vacuum-separated HfO2 (001) slab containing 6 cation layers and constructed from the monoclinic structure (space group P21/c), 2×1, bare, 1 Ce for Hf per cell (53 Å²), dopants in the topmost cation layer
functional: one-shot HSE06 on r2SCAN+rVV10 orbitals and geometries
remark: not checked against measurements
ΔE_sol per Ce, C1 CeO2 → m-HfO2: -0.471 eV per Ce

vacuum-separated Hf0.5Zr0.5O2 (-111) slab containing 6 cation layers and constructed from the monoclinic structure (space group P21/c), Hf and Zr in alternate planes, bare, doped with 1 Ce for Hf per 44 Å² cell, dopants in the outermost cation layer
functional: PBEsol on r2SCAN+rVV10 geometries
remark: not checked against measurements
ΔE_sol per Ce, C1 CeO2 → m-HfO2: -0.167 eV per Ce
change in vacuum-level discontinuity on dopant incorporation (surface near the dopants minus remote surface): -0.41 eV